DFT results

Task: estimate the r2SCAN+rVV10 result for Cu5Ge2Sb5 (P3, No. 143) (no spin).
Answer: cell volume per atom 22 A^3/atom

Task: estimate the r2SCAN result for Co3B2 (Pnnm).
Answer: theoretical energy gap 0.0 eV

Q: What does r2SCAN give for MnWB(113) surface (Fmmm, No. 69)?
A: The electron work function is 4.7 eV.

Task: estimate the r2SCAN+U+rVV10 result for WFeCl6 (Pmma, No. 51).
Answer: density 3.82 g/cm^3

Task: estimate the r2SCAN result for Ni2Mn3Th (P6/mmm, No. 191).
Answer: highest magnetic moment on any atom 3.60 μB, saturation magnetization 0.00 T, Fermi-level spin polarization magnitude 0.00 % and energetic preference for ferromagnetism over the lowest-lying alternative ordering -86 meV per magnetic atom

Q: What does r2SCAN+rVV10 give for MoHgSe2 (R3m, No. 160)?
A: The heat of formation is -0.5 eV/atom.

Q: What does r2SCAN give for Mn11CoGe4 (Pmm2)?
A: The theoretical energy gap is 0.0 eV.

Q: What does r2SCAN+DMFT at 600 K with a fixed double counting give for PdVGe (Pnma, No. 62) (double counting: fixed, bands: r2scan, kelvin: 600)?
A: The magnetic-ion contribution to the states at the poorer edge of the DMFT gap (0 if there is no gap or a wide band sets it) is 0.00 %.